DFT results

chalcopyrite CuGaSe$_2$, -1.6% uniaxial strain along [100] by HSE06 → lowest optical phonon frequency at Γ (imaginary shown as negative) 63.84 cm^-1
monoclinic AgAuTe$_2$ in C2/m, No. 12 by HISS (remark: doubtful: it relaxed to a cell whose proportions differ from the given one's by over 8%) → lowest optical phonon frequency at Γ (imaginary shown as negative) 30.99 cm^-1